Computed values

r2SCAN gives V$_4$Ta$_5$ (I4/mmm, no. 139) (in the unit cell of V$_4$W$_5$) a density of states within about 0.2 eV of the Fermi level of 1.285 states/eV per atom.

revTPSS predicts that VCrB$_2$ (Amm2, no. 38) has a density of states within about 0.2 eV of the Fermi level of 0.549 states/eV per atom and a mean Fermi velocity of 3.512 10⁵ m/s.